DFT results

LDA predicts that Pb(Li) (site 1 of 2) in wurtz-kesterite SnZnLi2Se4 (sublattice concentration 1/8) (remark: doubtful: it includes the strain energy of another functional's geometry) has a substitution energy of 2.6 eV.
r2SCAN+rVV10 gives the SnNiRhLaSb (100) surface [P4/nmm, no. 129] (t_film = 6.6 Å) (remark: doubtful: it includes the strain energy of another functional's geometry) a surface energy of 1.4 J/m2.